Simulation summary

interstitial H atom close to the interface between SiO2 and 4H-SiC(1-100), on the a-SiO2 side, 5.6 Å from interface 2, bonds: 1 O at charge +1, 1 Si at charge -1
functional: HSE
remark: one site in one model; a metastable level; the H stays a proton, with its electrons on the stack's own atoms; this method missed its lab check
(0/-1) charge transition level above the VBM of amorphous SiO2: 3.99 eV
depth of the (0/-1) defect level below the conduction band edge of amorphous SiO2: 3.48 eV